Simulation summary

crystal  space group  theory  net spin moment [μB per atom]
Hg4Te3S  P-43m, no. 215  HSE06  0.00